| compound | space group | case | method | remark | Br–As nearest-neighbour bond length for charge +1 [angstrom] | off-center displacement of Br (charge state +1) [angstrom] |
|---|---|---|---|---|---|---|
| α-As2Te3 | C2/m | Br on Te's site, on the 4i site with 3 As neighbours at a mean 2.80 Å | HSE06 | this charge state isn't settled | 2.71 | 0.09 |